Calculated properties

Task: estimate the SG4 result for a neutral Ru_i center in Y2RuIn3 (P63/mmc, hexagonal) (36-atom host supercell).
Answer: density of states within about 0.4 eV of the Fermi level 0.603 states/eV per atom

Q: What does SCAN+rVV10 give for a La_Ca center (site 1 of 2) in Ca2Al3Si4 (P21, monoclinic) (1 out of 8)?
A: The density of states within about 0.4 eV of the Fermi level is 0.360 states/eV per atom.

Q: What does DFT (PBEsol) give for the (110) surface of Ti2NiAu (P4mm) (11.1 Å film)?
A: The density of states within about 0.2 eV of the Fermi level is 0.774 states/eV per atom.

Q: What does MACE-MPA-0 (machine-learned potential) give for a neutral V_Sr center in SrPtZn (P4/nmm, tetragonal) (24-atom host supercell, chemical potentials taken from the elemental phases)?
A: The formation energy is 2.4 eV.